CrCo2Ge (space group #123), under biaxial strain of +1.6% in the (110) plane | PBEsol+SOC | density of states within about 0.2 eV of the Fermi energy: 0.540 states/eV per atom | max. atomic spin moment ms: 2.074 Bohr magnetons | largest single-atom μ_orb (magnitude): 0.021 Bohr magnetons